{"compound": "a-Si3N4 (4.3 NH2/nm², 4.3 NH/nm²) vs. a-SiO2 (4.1 OH/nm²)", "system": "initial uptake of Mo(CO)6 with no inhibitor, precursor at 10 Pa", "method": "transition-state theory on optB88-vdW//r2SCAN+rVV10 (no better than guessing on published processes)", "remark": "r2SCAN+rVV10 missed its lab check on sticking probabilities; first steps on ideal surfaces, not a film's selectivity; one patch of a glass that a learned potential made; the slab has a lower form; this approach missed its lab check on selectivity", "log10 of the ratio of the uptake rate on Si3N4 to that on SiO2 at 150 °C": -3.3, "log10 of the ratio of the uptake rate on Si3N4 to that on SiO2 at 250 °C": -2.6, "log10 of the ratio of the uptake rate on Si3N4 to that on SiO2 at 350 °C": -2.2}